Computed values

Compound	Theory	Result
hexagonal GaS (0001)/orthorhombic LiC (112), fit 4	r²SCAN+rVV10 with HSE06 band edges	E_v(GaS) - E_v(LiC) 0.641 eV; E_c(GaS) - E_c(LiC) -1.72 eV
cubic BP (111)A/4H SiC (0001)B, fit 2	r²SCAN+rVV10 with HSE06 band edges	E_v(BP) - E_v(SiC) 2.08 eV; E_c(BP) - E_c(SiC) 0.885 eV
cubic NaCl (100)/orthorhombic BaNb₂O₆ (021)	r²SCAN+rVV10 with HSE06 band edges	E_v(NaCl) - E_v(BaNb₂O₆) -0.0207 eV; E_c(NaCl) - E_c(BaNb₂O₆) 2.32 eV
Fm-3m GeTe(110) on I41/amd ZrSiO4(100)	r²SCAN+rVV10 with HSE06 band edges	E_v(GeTe) - E_v(ZrSiO₄) 4.52 eV; E_c(GeTe) - E_c(ZrSiO₄) -1.69 eV
cubic RbF (100)/palmierite-type Ba₃P₂O₈ (0001)	r²SCAN+rVV10 with HSE06 band edges	E_v(RbF) - E_v(Ba₃P₂O₈) -2.11 eV; E_c(RbF) - E_c(Ba₃P₂O₈) -1.42 eV
rhombohedral CuGaO₂ (011̄2)/tetragonal AlInAs₂ (001) [zincblende (100)]	r²SCAN+rVV10 with HSE06 band edges	E_v(CuGaO₂) - E_v(AlInAs₂) -1.03 eV; E_c(CuGaO₂) - E_c(AlInAs₂) 0.0101 eV
Fm-3m SrF2(111) on P-3m1 MgI2(0001)	r²SCAN+rVV10 with HSE06 band edges	E_v(SrF₂) - E_v(MgI₂) -2.50 eV; E_c(SrF₂) - E_c(MgI₂) 2.43 eV
orthorhombic Ag₂O₃ (010)/β-In₂S₃ (001)	r²SCAN+rVV10 with HSE06 band edges	E_v(Ag₂O₃) - E_v(In₂S₃) -0.488 eV; E_c(Ag₂O₃) - E_c(In₂S₃) -0.719 eV